First-principles data

Calculations on Ti₃Sn₁₂S₁₅P₂Se₁₃ (space group Cm, no. 8) (short dopant–dopant distance) with rVV10 yield a pair association energy (negative favors association) of -0.165 eV. Calculations on P_Se in Mg₃CdSe₄ (space group P4̄3m, no. 215) (substituted fraction x = 1/16) with r2SCAN-L (remark: doubtful: it includes the strain energy of another functional's geometry) yield a substitutional energy of 2.93 eV. Calculations on MgNiSn₂ (space group Cmmm, no. 65) with MACE-MPA-0 (machine-learned potential) yield an isotropic shear modulus μ (Hill approximation) of 27.32 GPa, a Young's modulus (Voigt–Reuss–Hill average) of 71.02 GPa, a Poisson's ratio νH in the Hill approximation of 0.300, a longitudinal sound velocity vl (polycrystalline) of 3.947 km s⁻¹, an isotropic aggregate VS of 2.110 km s⁻¹ and a Debye temperature (elastic) of 251.6 K. With LDA, we obtain for P_Si in GeSiC (space group I4̄m2, no. 119) (substituted fraction x = 1/10) a density of states within about 0.4 eV of the Fermi energy of 0.130 states/eV per atom. Calculations on BeZnGe₂As₄(100) surface (space group I4̄2m, no. 121) (8.3 Å thick layer) with PET-MAD-S 1.6 (machine-learned potential) yield a surface formation energy of 1.08 J/m^2. With HSE06, we obtain for neutral v_Lu (4-fold site) in Lu₅Ga₃O (space group Fmmm, no. 69) (36 atoms per supercell) a density of states within about 0.4 eV of the Fermi energy of 0.364 states/eV per atom. Calculations on Cd_In (site 3 of 4) in In₄Ga₂AlP₇ (space group R3m, no. 160) (substituted fraction x = 1/12) with r2SCAN+rVV10 yield a calculated E_gap (HOMO-LUMO) of 0.000 eV. With HSE06, we obtain for the (100) surface of CaCoPdGe2 (space group I-4m2) (6.1 Å film) a density of states within about 0.2 eV of the Fermi energy of 0.386 states/eV per atom and a spin polarization near the Fermi level of -2.80 %. Calculations on YCu₄Al₂(101) surface (space group I4/mmm, no. 139) (11.9 Å thick layer) with r2SCAN+SOC (remark: doubtful: it includes the strain energy of another functional's geometry) yield a surface formation energy of 1.58 J/m^2. Calculations on Mo_In in CuAu-ordered copper indium sulfide (space group P4̄m2, no. 115) (substituted fraction x = 1/8) with r2SCAN+D3(BJ)-ATM yield a total spin magnetic moment of the cell of 1 μB and a maximum spin magnetic moment on a single atom of 0.695 μB. Calculations on Ca₂V₃O₈ (space group C2/m, no. 12) with PBEsol yield a magnetic moment per atom of 0.08 μB/atom. Calculations on ScRhGe(010) surface (space group Pnma, no. 62) (8.2 Å thick layer) with r2SCAN yield a density of states within about 0.2 eV of the Fermi energy of 0.614 states/eV per atom.